Task: estimate the PBEsol on HSE06 geometries result for the Al-S pair (Al_{Si}–S_{Si}) in Si (charge 0, spin 1/2, about Cs symmetry, nucleus: Si with 4 Si at 2.35 to 2.36 Å, 5.78 Å from the atom with the most spin) (remark: the isotropic part lacks core polarization).
Answer: isotropic ²⁹Si hyperfine coupling a -27.8 MHz and axial ²⁹Si hyperfine coupling b (A∥ = a + 2b) -1.04 MHz